Calculations on Cu2InGaO4 (copper indium gallium oxide) [P-6m2] with DFT-HSE06 yield a calculated band-gap energy of 1.85 eV.